With PBEsol, we obtain for GaMg3N in Pm-3m a calculated E_gap of 0.0 eV.
With r²SCAN, we obtain for S8V3 in P-3m1 (remark: the magnetic order is undecided) a net magnetic moment μ of 0.1 μ_B/atom.